{"compound": "Ag", "space_group": "Fm-3m", "system": "cleavage through a sheet of Ge on Ag sites in the (111) plane, 3.42 Ge per nm² or 1 per 4 primitive cells of the plane, neutral cell, cut between atomic planes 2.37 Å apart", "method": "r2SCAN+rVV10 on r2SCAN geometries", "remark": "not checked against measurements", "change in the rigid work of separation per Ge atom (from the pure crystal's) [eV]": -0.39, "peak traction (in rigid separation, estimated at r2SCAN's peak opening) [GPa]": 12.7, "relative change in the peak traction (from the pure crystal's, estimated at r2SCAN's peak opening) [%]": -8.9}
{"compound": "rhodium metal", "space_group": "Fm-3m", "system": "(111) cleavage through a layer of substitutional Ge on Rh sites, 4.0 Ge per nm² or 1 per 4 primitive cells of the plane, neutral cell, cut between atomic planes 2.19 Å apart", "method": "DFT-r2SCAN", "remark": "not checked against measurements", "change in the rigid work of separation per Ge atom (from the pure crystal's) [eV]": -0.79, "peak traction (in rigid separation) [GPa]": 31.0, "relative change in the peak traction (from the pure crystal's) [%]": -10.2}